Calculated properties

According to r2SCAN-D4//ωB97X-D3(BJ), the gas-phase dissociative electron attachment e⁻ + WO2Me → WO2⁻ + CH3 (remark: not checked against measurements) has a thermochemical reaction threshold ΔE(0 K) of 1.24 eV. According to HISS, a near-interface oxygen vacancy in the a-HfO2/a-InGaZn4O7 stack with 2 Al substituted for 2 Hf next to the vacancy (0.2 Å into the amorphous HfO2 from interface 1) (remark: one site in one model; shallow levels aren't counted; includes a wider rearrangement of the stack) has a stable charge state across the a-InGaZn4O7 band gap of 0.00 e. According to PBEsol on r2SCAN+rVV10 geometries, Y_Hf at the 180° domain wall on (010) in polar orthorhombic Hf0.5Zr0.5O2 (space group Pca2_1) (with the tetragonal pattern kept and the polar layers in register, cations ordered in planes that alternate along c, charge -1, defect at (0, 0, 0) of the non-polar parent's cell, one defect per 53 Å² of wall) (remark: not checked against measurements; uncorrected for its images' field, which can attract the wall) has an absolute difference in defect energy between the two domains of 0.000 eV. At the r2SCAN+rVV10//rev-vdW-DF2 level, the formation of Mo((CH3)3CN)* and O* from MoO((CH3)3CN)* on the (111) surface of molybdenum (remark: the same calculation in rev-vdW-DF2 missed its lab check) shows a reaction barrier measured from the adsorbed reactant of 1.33 eV.